[r²SCAN+SOC] YRh3B2 (P6/mmm, No. 191), Cl substitutional on B (Cl_B), substituted fraction x = 1/12: near-Fermi-level density of states (DOS, window half-width ≈ 0.4 eV) = 0.353 states/eV per atom
[SG4] Sr2PdGa10 (I4/mmm, No. 139) (remark: doubtful): near-Fermi-level density of states (DOS, window half-width ≈ 0.4 eV) = 0.278 states/eV per atom
[PET-OMat-S (machine-learned potential)] WPd2 (Immm, No. 71): wavenumber of the lowest-lying optical phonon at the Brillouin zone centre (negative if imaginary) = 107.6 1/cm
[DFT (PBEsol)] Ag7Cu2 (R-3), Cd substituting for Cu, 1 in 8 (remark: doubtful): near-Fermi-level density of states (DOS, window half-width ≈ 0.4 eV) = 0.240 states/eV per atom
[r2SCAN meta-GGA] Na2TiNi2S4 (C2/m, No. 12): mean atomic volume = 16.8 A^3/atom
[HSE06 hybrid DFT] Mg5Sn2 (Ibam), (110) surface, 13.1 Å film (remark: doubtful): WF = 3.53 eV
[HSE06 hybrid DFT] Sr3Ga3N5 (P-1, No. 2), neutral Ga vacancy (V_Ga) (site 1 of 3), 44-atom simulation cell: calculated width of the largest electronic gap close to E_F = 0.939 eV, calculated energy gap between occupied and unoccupied states = 0.939 eV, net spin magnetisation per cell = 3 Bohr magnetons, largest local spin magnetic moment μ_spin = 0.727 Bohr magnetons
[AM05] (100)-oriented LaZrSi surface (P4/nmm, No. 129), t_film = 6.4 Å: near-Fermi-level density of states (DOS, window half-width ≈ 0.2 eV) = 1.415 states/eV per atom
[HSE06 hybrid DFT] UNi2P2 (I4/mmm, No. 139): calculated E_g = 0.00 eV
[r2SCAN meta-GGA] Ta4W3 (I4/mmm, No. 139), neutral W vacancy (V_W) (next to 4 Ta and 4 W), 35-atom simulation cell: near-Fermi-level density of states (DOS, window half-width ≈ 0.4 eV) = 0.875 states/eV per atom
[r²SCAN+rVV10] Hf2Ni4ZnAl (P-3m1, No. 164): near-Fermi-level density of states (DOS, window half-width ≈ 0.2 eV) = 0.624 states/eV per atom
[DFT (PBEsol)] Mn3Co2, film with its surfaces parallel to the (001) planes, approximately 9 Å in thickness, {11-21}-oriented in the parent hexagonal frame, nickel in place of the outermost cobalt (remark: doubtful): WF = 4.54 eV
[rSCAN] (110)-oriented Mg2SSe surface (I-42d, No. 122), t_film = 8.2 Å: conduction band minimum below the vacuum level = 3.08 eV
[vdW-DF-cx] niobium hemicarbide (P-3m1, No. 164): near-Fermi-level density of states (DOS, window half-width ≈ 0.4 eV) = 0.546 states/eV per atom
[r2SCAN meta-GGA] BeZnSi2As4 (I-4, No. 82), Hg substitutional on Zn (Hg_Zn), substituted fraction x = 1/4: cell parameter a = 5.501 Å, unit-cell edge length c = 10.84 Å, ⟨d_NN⟩ (dopant site, 4-fold coordination) = 2.564 Å, relative change in volume per atom = 1.518 %
[DFT (PBEsol)] (100)-oriented TiW8 surface (I4/mmm, No. 139), t_film = 9.5 Å: WF = 4.42 eV
[r2SCAN meta-GGA] diplatinum silicide (P31m, No. 157), Pb substitutional on Pt (Pb_Pt) (11-fold site), substituted fraction x = 1/18: substitutional energy = 2.35 eV
[HISS] V9Mo2 (C2/m, No. 12): near-Fermi-level density of states (DOS, window half-width ≈ 0.4 eV) = 0.994 states/eV per atom
[DFT (PBEsol)] Ru2NiAgAl6 (Amm2, No. 38), neutral Ru vacancy (V_Ru) (next to 9 Al, 1 Ni and 4 Ru), 30-atom simulation cell: near-Fermi-level density of states (DOS, window half-width ≈ 0.4 eV) = 0.279 states/eV per atom
[DFT (PBEsol)] AlIn4NAs3Sb (Cm): E_form = -0.08 eV/atom
[r2SCAN meta-GGA] Nb2IrPdSi2 (Pmc21, No. 26): calculated E_g = 0.00 eV
[EAM (force field)] Ta8Ag (C2/m, No. 12): mean atomic volume = 18.1 A^3/atom
[r2SCAN meta-GGA] (0001)-oriented MnPt3 surface (P63/mmc, No. 194), t_film = 4.5 Å: near-Fermi-level density of states (DOS, window half-width ≈ 0.2 eV) = 0.749 states/eV per atom, near-E_F spin polarization = -8.75 %, largest local spin magnetic moment μ_spin = 4.356 Bohr magnetons
[HSE12s] ZrTi2Nb6 (C2/m, No. 12): near-Fermi-level density of states (DOS, window half-width ≈ 0.2 eV) = 1.244 states/eV per atom